## RbCmP4O12 (#15)
r²SCAN results
avg. Bader charge (Rb): 0.91 e
average Bader charge of Cm: 2.35 e
avg. Bader charge (P): 3.88 e
avg. Bader charge (O): -1.56 e